Simulation summary

Within DFT (r2SCAN), Sn₇Ge₃Si₄ [Cm] is found to have a density of states N(E) averaged over approximately EF ± 0.4 eV of 0.139 states/eV per atom.
Within DFT-PBEsol, Sc-site Ta (15-fold site) in Ni₁₂Sc₂P₇ [P-6] (1 in every 4 substituted) is found to have a density of states N(E) averaged over approximately EF ± 0.4 eV of 0.514 states/eV per atom.
Sn-site Bi (site 2 of 3) in Sn₈IrLa₂ [Cmmm] (1 in every 24 substituted) was studied in BEEF-vdW, where its density of states N(E) averaged over approximately EF ± 0.4 eV equals 0.480 states/eV per atom.
Within HSE06+D3(BJ), a neutral vacancy on the Zr sublattice in TaZr₃Te₈ [R-3m] (supercell of 24 atoms) is found to have a density of states N(E) averaged over approximately EF ± 0.4 eV of 0.357 states/eV per atom.
Within r2SCAN+D3(BJ), Cu-site Sb in CuMg₄O₅ [I4/mmm] (1 in every 5 substituted) is found to have a density of states N(E) averaged over approximately EF ± 0.4 eV of 0.076 states/eV per atom, a spin polarization near the Fermi level of -70.77 %, a total spin magnetic moment of the cell of 1 μB and a maximum site-projected spin moment of 0.195 μB.
Within DFT (LDA), a neutral Bi-on-As antisite in Sc4PAsBi2 [P2/m] (32-atom cell) is found to have a density of states N(E) averaged over approximately EF ± 0.4 eV of 0.329 states/eV per atom.
Within optB88-vdW, a neutral Ta vacancy (6-fold site) in Zr2Ta4C5Si [Pm] (24-atom cell) is found to have a density of states N(E) averaged over approximately EF ± 0.4 eV of 0.304 states/eV per atom.
Al-site Ga (site 3 of 3) in Al₅Ni₄Ru [P4/mmm] (1 in every 20 substituted) was studied in r2SCAN+SOC, where its density of states N(E) averaged over approximately EF ± 0.4 eV equals 0.435 states/eV per atom.
Within optB86b-vdW, AlLa₃O [Pm-3m] is found to have a density of states N(E) averaged over approximately EF ± 0.4 eV of 0.723 states/eV per atom.
Ni-site Ag (site 2 of 2) in Ni₄Co₃ [I4/mmm] (25% Ag-doped) was studied in BLYP, where its density of states N(E) averaged over approximately EF ± 0.4 eV equals 1.132 states/eV per atom, its spin polarization near the Fermi level equals -69.12 %, its total spin magnetic moment of the cell equals 6.821 μB and its maximum site-projected spin moment equals 1.684 μB.
Fe-site Nb in Heusler FeCo₂Si (1 in every 8 substituted) was studied in DFT-PBEsol, where its density of states N(E) averaged over approximately EF ± 0.4 eV equals 1.143 states/eV per atom, its total spin magnetic moment of the cell equals 37.39 μB and its maximum site-projected spin moment equals 2.683 μB.
Within DFT (r2SCAN), GaPdRuHf [I-4m2] is found to have a density of states N(E) averaged over approximately EF ± 0.4 eV of 0.289 states/eV per atom.
Within HSE12, Zr4NbCN4 [R-3m] is found to have a density of states N(E) averaged over approximately EF ± 0.4 eV of 0.254 states/eV per atom.
Within AM05, Pt₄Ca₃Si₂ [C2/m] is found to have a density of states N(E) averaged over approximately EF ± 0.4 eV of 0.475 states/eV per atom.
Within rev-vdW-DF2, La2Pt3InSi4 [C222] is found to have a density of states N(E) averaged over approximately EF ± 0.4 eV of 0.305 states/eV per atom.
A neutral Ti-on-Si antisite (next to 4 Mo, 2 Si and 4 Ti) in Ti2Mo4Si5 [C2/c] (44-atom cell) was studied in r2SCAN+SOC, where its density of states N(E) averaged over approximately EF ± 0.4 eV equals 0.589 states/eV per atom.